{"compound": "CdHgZn2Se4", "space_group": "I-4", "method": "HSE06", "a [Å]": 5.945, "unit-cell edge length c [Å]": 11.76, "calculated density [g/cm³]": 6.070, "mean NN distance [Å]": 2.522}
{"compound": "AgCuAl2O4", "space_group": "P-6m2", "system": "+1% biaxial strain in the (0001) plane, other dimensions held", "method": "r²SCAN", "mean NN distance [Å]": 1.926, "smallest first-neighbour distance of oxygen [Å]": 1.868, "longest O–X distance (X = first-shell neighbor) [Å]": 2.117}
{"compound": "Li3GaI4", "space_group": "I4/mmm", "method": "PBEsol", "bulk modulus K [GPa]": 21}
{"compound": "AgCo4Sn", "space_group": "F-43m", "method": "PBEsol", "mean atomic volume [Å^3/atom]": 13.1}